Computed values

- a free-standing (001) film of 6 cation layers cut from polar orthorhombic (Pca21) Hf0.5Zr0.5O2, polar axis c, Hf and Zr in alternate planes, with 4 H2O taken up on each face and 1 × (H⁺ taken off on the positive face and H⁺ added on the negative face) per 26 Å² cell: r²SCAN+rVV10 (remark: not checked against measurements) cation interlayer relaxation Δd_1,2 vs. bulk (counted from the P+ surface) -0.3 %, cation interlayer relaxation Δd_2,3 vs. bulk (counted from the P+ surface) -0.5 %, cation interlayer relaxation Δd_3,4 vs. bulk (counted from the P+ surface) -0.2 %, cation interlayer relaxation Δd_4,5 vs. bulk (counted from the P+ surface) 0.1 %, cation interlayer relaxation Δd_5,6 vs. bulk (counted from the P+ surface) -0.8 %
- alpha-aluminum oxide, Al vacancy paired with Cl replacing O (VAl–ClO), charge +1, spin 1/2, about C1 symmetry, nucleus: Al with 5 O at 1.77 to 2.05 Å and 1 Cl at 2.57 Å, 4.8 Å from the atom with the most spin: HSE (remark: the ground state is unsure; the isotropic part lacks core polarization) ²⁷Al Fermi contact coupling A_iso -5.15 MHz, axial hyperfine coupling constant b of ²⁷Al with A∥ = a + 2b 0.71 MHz
- the gas-phase ion-pair formation e⁻ + GeCl(OH)3 → GeCl(OH)2⁺ + OH⁻ + e⁻: B2GP-PLYP-D3(BJ)//ωB97X-D3(BJ) (remark: not checked against measurements) Eth (thermochemical, 0 K) 10.55 eV
- gas-phase dissociative electron attachment e⁻ + In(CH2SiMe3)Cl2 → In(CH2SiMe3)Cl + Cl⁻: ωB97M-V//ωB97X-D3(BJ) (remark: not checked against measurements) Eth (thermochemical, 0 K) 0.37 eV
- gas-phase reaction Mo(iPrCp)2H2 → Mo(iPrCp)H2 + iPrCp: ωB97M(2)//PBE0-D3(BJ) (remark: not checked against measurements; far from the other functionals; a ground state's spin is unsure) bond dissociation enthalpy at 298 K 545.2 kJ mol⁻¹
- gas-phase dissociative electron attachment e⁻ + Hf(tBu)Cl3 → HfCl3⁻ + tBu: r²SCAN-D4//ωB97X-D3(BJ) (remark: not checked against measurements) Eth (thermochemical, 0 K) 1.63 eV
- amorphous Si3N4 with 4.3 NH2 and 4.3 NH per 100 Å² of surface, reaction N-H* + HfCl4 → N-HfCl3* + HCl at a full inhibitor layer of dichlorodimethylsilane (bound by SiMe2Cl2 + H* → SiC2H6Cl* + HCl; 2.6 per nm²), less one molecule per cell,, 1.16 nm² of surface per supercell: r²SCAN+rVV10 (remark: not checked against measurements; from a constrained structure, not a true saddle; its edge-sharing tetrahedra may be unusually reactive; one patch of a glass that a learned potential made; the products lie above the transition state; the slab has a lower form) energy of the transition state with respect to the separated reactants -0.52 eV, TS energy on the inhibited surface relative to that on the uninhibited surface, each at its best site 0.77 eV
- α-quartz SiO2 (space group P3221), Pd on Si's site: HSE minimum Pd–O interatomic distance in charge state -2 2.03 Å, displacement of Pd from the lattice site in charge state -2 0.60 Å, minimum Pd–O interatomic distance in charge state -3 2.06 Å, displacement of Pd from the lattice site in charge state -3 0.57 Å, minimum Pd–O interatomic distance in charge state -4 2.05 Å, displacement of Pd from the lattice site in charge state -4 0.92 Å
- otherwise H-covered 3C-SiC(001)-2×1, band of the C-H stretch of CH bonded to C and Si (2 modes per cell) at the reacting site after the step C2H2(g) → C2H2* (at the two atoms of one dimer (bare Si and bare Si)), computational cell 1.5 nm² in area: rev-vdW-DF2 (remark: the product may have lower forms) harmonic vibrational frequency (intensity-weighted average) 3007 cm-1
- TiN(001)/a-HfO2/TiN(001) stack with 5.2 extra O atoms per nm², Hf atom (bonded to 5 O at 1.99 to 2.09 Å; 3.5 Å into the amorphous HfO2 from the electrode's outer plane) in a stack: LAK ΔSCF on r²SCAN geometries (remark: atoms' shifts narrowly missed their lab check; one small model of the interface; the stack has a lower, rebuilt form; the oxide's binding energies are probably too high) Hf 4f core-level shift relative to the free HfF4 molecule (solid BE from EF, molecular BE from E_vac) -8.63 eV
- an isolated pair of neutral Tc and Lu atoms, lowest electronic state found, relative to the separate atoms: scalar-relativistic MP2 (remark: not checked against measurements; less sure, as one determinant describes the pair poorly; far from CCSD(T), as second order isn't enough) pair interaction energy at an interatomic distance of 1.8 Å -1.332 eV
- silicon (space group Fd-3m), ordered alloy formed by replacing 1 out of every 16 Si atoms with Ga, Si15Ga (F-43m), uncharged cell, stretched in the [111] direction with all other strains free to relax: r²SCAN transverse strain along [1-10] at 15% tensile strain -2.1 %, transverse strain along [1-10] at 17.5% tensile strain -2.1 %, transverse strain along [1-10] at 20% tensile strain -2.3 %, transverse strain along [1-10] at 22.5% tensile strain -2.5 %
- an isolated pair of neutral Cr and Rb atoms, lowest electronic state found, head-on collision, by centre-of-mass energy: scalar-relativistic ωB97M-V (remark: not checked against measurements) distance of closest approach at 1000 eV 0.570 Å, distance of closest approach at 3000 eV 0.393 Å
- clean (110) surface of RuAl, W atom (bonded to 6 Cl) of intact adsorbed WCl6, surface concentration Γ = 1.00 nm⁻²: PBEsol ΔSCF on r²SCAN+rVV10 geometries (remark: not checked against measurements; at best metastable, as a reacted form is lower; less sure for a transition metal in a compound) tungsten 4f7/2 core-electron binding energy shift (ΔCEBE) from W bonded to 6 Cl in gaseous WCl6, after addition of the work function of the surface without adsorbate -5.21 eV
- (2×1)-reconstructed germanium (100) surface with one chlorine atom bonded to each dimer atom, recoil ejection of GeCl from the surface, 1.28 nm² cell, 0 K, one simulation of a 6.496 eV kick along the outward normal to the whole GeCl unit, which is anchored by 3 Ge-Ge bonds and whose Ge sits 2.03 Å below the top atom: r²SCAN molecular dynamics normal component of the GeCl kinetic energy after 15.89 fs 5.70 eV, normal component of the GeCl kinetic energy after 32.88 fs 4.05 eV, normal component of the GeCl kinetic energy after 52.23 fs 2.80 eV, normal component of the GeCl kinetic energy after 79.9 fs 2.14 eV, normal component of the GeCl kinetic energy after 106.51 fs 1.71 eV, normal component of the GeCl kinetic energy after 133.06 fs 1.33 eV
- CO overlayer on CoAl(110) with both Al and Co exposed, slab area 0.91 × 10⁻¹⁴ cm² per cell: RPBE//rev-vdW-DF2 (remark: not checked against measurements) ΔE_ads per adsorbate (mean, 1.1 nm^-2, negative = exothermic) -1.90 eV, ΔE_ads per adsorbate (mean, 6.6 nm^-2, negative = exothermic) -1.79 eV, ΔE_ads per adsorbate (mean, 8.8 nm^-2, negative = exothermic) -1.61 eV, ΔE_ads per adsorbate (mean, 9.9 nm^-2, negative = exothermic) -1.39 eV, ΔE_ads per adsorbate (mean, 11.0 nm^-2, negative = exothermic) -1.20 eV, ΔE_ads per adsorbate (mean, 13.2 nm^-2, negative = exothermic) -0.89 eV